Simulation summary

tetragonal ZnGeAs2(101)/tetragonal CuGaSe2(101) interface, fit 2; r2SCAN+rVV10; work of separation 0.73 J/m²; shortest distance across 2.40 Å; interface dipole -0.25 eV
β-W(110)/perovskite Ti3AlC(110) interface; r2SCAN+rVV10; work of separation 5.18 J/m²; shortest distance across 2.56 Å; contact potential 1.41 eV
columbite MgNb2O6(010)/rhombohedral Al2O3(01-12) interface; r2SCAN+rVV10; work of separation 2.38 J/m²; shortest distance across 1.86 Å; interface dipole -0.24 eV
F-43m GaSb(110) on P-3m1 TiS2(0001); r2SCAN+rVV10; work of separation 0.27 J/m²; shortest distance across 2.36 Å; interface dipole -1.52 eV